According to LAK on r²SCAN geometries, an In atom (neighbours O at 2.05, 2.09, 2.13 and 2.26 Å; nearest metal Ga at 3.19 Å; 2.76 Å from the defect) at an O vacancy (charge +2; the missing O was bonded to 1 In and 2 Ga; nearest metals Ga at 2.4 Å, Zn at 2.7 Å, Ga at 2.7 Å, In at 2.8 Å and Zn at 2.8 Å) in amorphous InGaZnO₄ cooled from the melt at 3 K/ps (remark: such values missed their lab check, which had only other elements; a learned potential made the glass; the sign means little, as η is near 1) has a ¹¹⁵In NQCC (C_Q) of 272 MHz and an electric field gradient asymmetry parameter of 0.98.